HSE06 on r2SCAN geometries run on amorphous In-Ga oxide (In:Ga = 1:5), O atom (bonded to 3 Ga; 2.87 Å from the defect) at an O vacancy holding one H (charge +1; as H on metal; the missing O was bonded to 3 Ga; nearest metals Ga at 1.9 Å, Ga at 2.1 Å, Ga at 2.4 Å, Ga at 3.4 Å and Ga at 3.6 Å) (remark: such values missed their lab check; a learned potential made the glass; includes a lasting rearrangement of the glass) finished: C_Q (e²qQ/h) of ¹⁷O = 3.81 MHz
r2SCAN ΔSCF on r2SCAN+rVV10 geometries run on F-covered anatase TiO2(101) surface with 5.2 nm⁻² terminal and 5.2 nm⁻² bridging F, surface Ti atom (bonded to 2 F and 3 O, and to 2 O of the adsorbate; 1.0 Å below the adsorbate-free surface's top heavy atom) beside intact adsorbed acetylacetone (enol), coverage 0.86 × 10¹⁴ cm⁻² (remark: its lab check passed, but had no case like this; a bond of the surface opens; less sure, as electrons probably drifted into a level that the hole pulls down; less sure for a transition metal in a compound) finished: ΔBE(Ti 2p3/2) vs. the substrate peak = 0.76 eV, final-state term of ΔEB(Ti 2p3/2) relative to the substrate peak = 0.16 eV
LAK on r2SCAN geometries run on In_Cd-doped wurtzite CdSe (P63mc, 1.39% of Cd sites, 2.4×10²⁰ cm⁻³), regular array of uncharged dopant atoms, r2SCAN+rVV10-optimized cell of the undoped host, spin-orbit effects omitted (remark: not checked against measurements) finished: EF − E_CBM = 0.720 eV
DFT (r2SCAN) run on α-Al2O3 in R-3c, Ga on Al's site next to N on O's site, charge -1, C1 symmetry, atom: the defect's N, with 3 Al and 1 Ga as neighbours finished: Einstein wavenumber ν̃_E in the stiffest direction with the remaining atoms held fixed = 877 1/cm, second-highest vibrational wavenumber from the single-atom partial Hessian (all other atoms frozen) = 782 1/cm, lowest vibrational wavenumber from the single-atom partial Hessian (all other atoms frozen) = 565 1/cm